compound	space group	method	result
CaAu2Si	Cmcm	DFT (r2SCAN)	B_0 88 GPa
BaPd4P2	P4_2/mnm, no. 136	DFT (r2SCAN)	ε_2 at 0.5 eV excluding the intraband (Drude) term 38; ε_2 at 0.75 eV excluding the intraband (Drude) term 42; ε_2 at 1 eV excluding the intraband (Drude) term 30; ε_2 at 1.25 eV excluding the intraband (Drude) term 28; ε_2 at 1.5 eV excluding the intraband (Drude) term 16; ε_2 at 2 eV excluding the intraband (Drude) term 11